DFT results

HSE run on (Gd, Nb)-codoped t-HfO2 (P42/nmc) with dopants on 3.12% and 3.12% of cation sites, respectively, zero stress, one Hf30GdNbO64 special quasirandom structure (SQS) (remark: not checked against measurements) finished: shortest lattice parameter of the pseudocubic cell = 5.068 angstrom, bpc (apc ≤ bpc ≤ cpc) = 5.072 angstrom, longest pseudocubic lattice parameter = 5.204 angstrom
r²SCAN run on monoclinic (P21/c) Hf0.5Zr0.5O2 with Al on 6.25% of the cation sites, compensating vacancies on 1.56% of the O sites and uncompensated vacancies on 1.56% of the O sites, stress-free, one quasi-random Hf15Zr15Al2O62 cell (remark: not checked against measurements) finished: shortest lattice parameter of the pseudocubic cell = 5.122 angstrom, bpc (apc ≤ bpc ≤ cpc) = 5.163 angstrom, longest pseudocubic lattice parameter = 5.303 angstrom
LDA run on Si-doped antipolar orthorhombic Pbca HfO2 with 6.25% of the cation sites occupied by Si, epitaxially strained to the (001) plane of the polar phase at +1% biaxial strain, in its own lowest-energy orientation, single Hf30Si2O64 SQS (remark: not checked against measurements) finished: shortest lattice parameter of the pseudocubic cell = 4.886 angstrom, bpc (apc ≤ bpc ≤ cpc) = 4.998 angstrom, longest pseudocubic lattice parameter = 5.259 angstrom
GGA-PBEsol run on tetragonal (P42/nmc) Hf0.5Zr0.5O2, clamped to the polar phase's (111) plane at -3% biaxial strain, in its own lowest orientation, one quasi-random Hf16Zr16O64 cell (remark: not checked against measurements; the tetragonal cell is distorted, and is tetragonal only on average) finished: shortest lattice parameter of the pseudocubic cell = 5.127 angstrom, bpc (apc ≤ bpc ≤ cpc) = 5.145 angstrom, longest pseudocubic lattice parameter = 5.376 angstrom